[PET-MAD-S 1.6 (machine-learned potential)] Pb₃SeTe₂ (space group P-3m1, no. 164): energy of formation = -0.6 eV/atom
[DFT (r2SCAN)] LiGaSTe (space group Cc, no. 9): bulk modulus = 37 GPa
[DFT (PBEsol)] SbAsN₆ (space group R3, no. 146): volume = 12 Å³/atom
[DFT (PBEsol)] BaCa3Te4 (space group P4/mmm), at 2 GPa: volume = 33 Å³/atom